Simulation summary

Calculations on the Pd5In3(201) surface in Pbam, No. 55 with DFT (r2SCAN) yield a work function Φ of 4.58 eV. With DFT (PBEsol), we obtain for the Ti2NbSn(130) surface in Cmcm, No. 63 a work function Φ of 4.05 eV. With DFT (PBEsol), we obtain for the LaCuSi(10-12) surface in P63/mmc, No. 194 a work function Φ of 3.41 eV. Calculations on the Fe5B2(310) surface in C2/c, No. 15 with DFT (r2SCAN) yield a work function Φ of 4.54 eV. Calculations on the ScTc(111) surface in Pmma, No. 51 with DFT (r2SCAN) yield a work function Φ of 3.42 eV. Calculations on the MnCo2Al4(112) surface in P4/mmm, No. 123 with DFT (r2SCAN) yield a work function Φ of 4.58 eV. Calculations on the TaMo4(107) surface in I4/mmm, No. 139 with DFT (r2SCAN) yield a work function Φ of 4.33 eV. With DFT (r2SCAN), we obtain for the BaCuSn2(131) surface in Cmcm, No. 63 a work function Φ of 3.37 eV.